Q: What does rev-vdW-DF2 give for trigonal Ga2FeS4 (AFM, alternating (0001) planes)?
A: The theoretical VBM–CBM gap is 0.0 eV.

Task: estimate the r2SCAN result for hexagonal GaAuO2 [P63/mmc].
Answer: softest optical mode frequency at q = 0 (negative if unstable) 30.43 cm^-1

Task: estimate the PET-OMat-S (machine-learned potential) result for L10-ordered FePt (+1.6% (001) biaxial strain) (remark: not the ground state).
Answer: E_strain 7.378 meV per atom and mean in-plane stress σ_∥ (positive = tensile) 5.403 GPa

Q: What does WC give for orthorhombic ordered ZnGa0.5Al0.5 [Pmma]?
A: The theoretical VBM–CBM gap is 0.0 eV.